Calculated properties

Within r²SCAN on r²SCAN+rVV10 geometries, a surface O atom (bonded to 2 Al, and to Ti of the adsorbate; level with the adsorbate-free surface's top heavy atom; one of 3 alike) beside the adsorbed product of the step O-H* + (O)2TiCl2* → (O)3TiCl* + HCl (earlier: TiCl4 binds at O-H and loses Cl as HCl, then the grafted group loses Cl as HCl to another O-H) on hydroxylated (0001) surface of α-Al2O3 with a bridging OH density of 15.3 nm⁻² (coverage 0.73 per nm²) (remark: the product may have lower forms) is found to have a Bader charge of O (ground state) of -1.36 e, a Bader charge of O (with the core hole, counting its charge) of -0.83 e and a range of the initial-state O 1s shifts over the like atoms (highest less lowest) of 0.09 eV.